Computed values

## zinc metastannate, (001)-oriented slab, ca. 12 Å thick, outermost oxygen exchanged for sulfur
GGA-PBE results
ionization energy: 6.18 eV

## RuFe₂Ni in P4/mmm, No. 123
MACE-MPA-0 (machine-learned potential) results
lowest optical phonon at the zone centre (negative if imaginary): 135.6 cm⁻¹

## B2 TaW, neutral tungsten vacancy, Ta-rich limit, 32-atom supercell
SevenNet-l3i5 (machine-learned potential) results
formation energy: 2.50 eV

## Si5C in P-6m2, Sn substituting for Si (site 3 of 5), 1 in 30
DFT-LDA results
density of states within about 0.4 eV of the Fermi level: 0.161 states/eV per atom

## HfSnS₄ in P3m1, No. 156, arsenic substitutional on sulfur (site 1 of 4), 1 out of 16
PBE+D3(BJ) results
remark: doubtful: the moment doesn't fit the electron count, so bands are partly filled on this k-mesh
net spin moment of the cell: 0.569 μB
largest spin moment on one atom: 0.093 μB

## Hf4C3N in R-3m, (11-20) surface, 8.1 Å film
PET-OMat-S (machine-learned potential) results
surface energy: 3.25 J/m2

## VPt₂, (001)-oriented slab, ca. 13 Å thick, outermost platinum exchanged for nickel
GGA-PBE results
mean distance to the nearest neighbour: 2.613 Å
height between the outermost atoms: 10.80 Å
distance from a replaced site to the nearest atom of the rest of the film: 2.521 Å

## TiSnSe₄ in P3̄m1, No. 164, neutral titanium vacancy, supercell size: 24 atoms
DFT-LDA results
density of states within about 0.4 eV of the Fermi level: 0.321 states/eV per atom